Computed values

compound, space group, system, method, wire-grid extinction ratio at 248 nm [dB], wire-grid transmittance at 248 nm [%]
VMoO5F, Pc, "gap: HSE06, wavelength: 248, period: 100, width: 30, height: 150", "Meep, on r2SCAN with the gap of HSE06", 37.1, 39
tetragonal Ag2MgIn4Te4Se4, P-42m, "gap: HSE06, wavelength: 248, period: 100, width: 30, height: 150", "Meep, on r2SCAN+D4 with the gap of HSE06", 46.6, 40
Ti6IrNbO16, C2, -, "Meep, on r2SCAN+U with the gap of HSE06", 37.0, 38
cubic Sr3PbTe4, Pm-3m, -, "Meep, on r2SCAN+rVV10 with the gap of HSE06", 36.0, 44
orthorhombic AgInTeSe, I212121, -, "Meep, on r2SCAN+rVV10 with the gap of HSE06", 52.1, 42
orthorhombic mercury(II) metavanadate, Pbcn, -, "Meep, on r2SCAN+U with the gap of HSE06", 41.8, 42
tetragonal Li5Ag2CuMg4Ge4Te16, P-4, -, "Meep, on r2SCAN with the gap of HSE06", 62.0, 41
rhombohedral Ta3N, R-3c, -, "Meep, on r2SCAN", 30.9, 47